DFT results

compound & symmetry & system & functional & remark & magnetic moment per atom [μB per atom] \\
\hline
MnFeNi$_{4}$Pd$_{2}$ & P$\bar{4}$m2, #115 & - & DFT (PBE) & - & 1.24 \\
SrCaMn$_{2}$O$_{6}$ & P4/mmm, #123 & - & DFT (PBEsol) & not the ground state & 0.60 \\
Nb$_{3}$VO$_{8}$ & Cmmm, #65 & - & hybrid DFT (HSE06) & - & 0.33 \\
Zr$_{6}$Os$_{6}$FeGa$_{16}$ & Fm$\bar{3}$m, #225 & - & DFT (PBE) & - & 0.02 \\
NiPS$_{3}$ & C2/m, #12 & biaxially strained by -0.75% in the (001) plane & DFT (LDA) & - & 0.00 \\
BaSrRu$_{2}$O$_{6}$ & Imm2, #44 & +3% uniaxial deformation along [010] & AM05 & - & 0.20 \\
Pb3Fe2WO9 & P-3m1 & - & PBE+U & - & 0.00 \\
NbWCo4 & F-43m & -1.5% uniaxial strain along [001] & DFT (PBEsol) & doubtful & 0.00 \\